First-principles data

[AM05] Hg3Zn5S8 in Pm, neutral Hg-on-Zn antisite (site 2 of 5), 32-atom cell, from the pure elements (remark: doubtful: it includes the strain energy of another functional's geometry): formation energy = 0.73 eV
[r²SCAN] Cs2SbSnH in P-1, neutral antimony interstitial, 30-atom supercell, referenced to the pure elements: formation energy = 0.77 eV
[r²SCAN] URuAl in P-62m, neutral vacant ruthenium site (next to 6 Al and 3 U), 27-atom supercell, referenced to the pure elements (remark: doubtful: it includes the strain energy of another functional's geometry): formation energy = 2.53 eV
[r²SCAN] SrPb3Te4 in Cmmm, neutral vacant tellurium site (next to 5 Pb and 1 Sr), 32-atom supercell, referenced to the pure elements: formation energy = 2.72 eV
[r²SCAN] Mg14YSn in Amm2, neutral carbon in an interstitial position, 32-atom supercell, referenced to the pure elements: formation energy = 0.16 eV
[LDA] ordered In0.875Al0.125P0.875As0.125 in Pm, neutral arsenic-on-phosphorus antisite defect (site 2 of 7), 32-atom supercell, referenced to the pure elements (remark: doubtful: it includes the strain energy of another functional's geometry): formation energy = 0.04 eV
[PET-OMat-S (machine-learned potential)] CrAl in Pnma, neutral vacant chromium site (next to 10 Al and 4 Cr), Al-rich case, periodic cell with 32 atoms: formation energy = 1.56 eV
[TM] Ca2Pd7GaP3 in I-4m2, neutral palladium-on-phosphorus antisite defect (4-fold site), 26-atom supercell, referenced to the pure elements (remark: doubtful: it includes the strain energy of another functional's geometry): formation energy = 2.98 eV
[r2SCAN+SOC] Pb8S5SeTe2 in P2/m, neutral Pb-on-S antisite (site 3 of 3), 32-atom cell, from the pure elements (remark: doubtful: it includes the strain energy of another functional's geometry): formation energy = 2.38 eV
[MACE-MPA-0 (machine-learned potential)] Sr3Al2SnO9 in P-3m1, neutral O interstitial, 45-atom cell, from the pure elements: formation energy = 1.59 eV
[HSE] ZrNi4Cu in F-43m, neutral Ni-on-Cu antisite, 24-atom cell, from the pure elements (remark: doubtful: it includes the strain energy of another functional's geometry): formation energy = 0.33 eV
[PET-OMAD-S (machine-learned potential)] V6IrGa in Pm-3, neutral vacant gallium site, 32-atom supercell, referenced to the pure elements: formation energy = 3.55 eV
[r²SCAN] Y3ScIr4 in P4/mmm, neutral vacant scandium site, 32-atom supercell, referenced to the pure elements (remark: doubtful): formation energy = 4.89 eV
[GAM] ordered Hg0.25Zn0.75Te in Pm, neutral vacant tellurium site (site 4 of 4), 32-atom supercell, referenced to the pure elements (remark: doubtful: it includes the strain energy of another functional's geometry): formation energy = 0.47 eV
[r2SCAN+SOC] Ca2PtPd3Si4 in P-4m2, neutral Ca-on-Pd antisite (4-fold site), 40-atom cell, from the pure elements (remark: doubtful: it includes the strain energy of another functional's geometry): formation energy = 1.82 eV
[r²SCAN] Y4RuIr2 in R-3m, neutral yttrium-on-iridium antisite defect, 28-atom supercell, referenced to the pure elements: formation energy = 4.18 eV